We ran G0W0 from r2SCAN, before the exciton on ScGaAl2O6 (space group Pna21) and found that its one-shot GW bandgap before subtracting the exciton binding energy is 6.65 eV.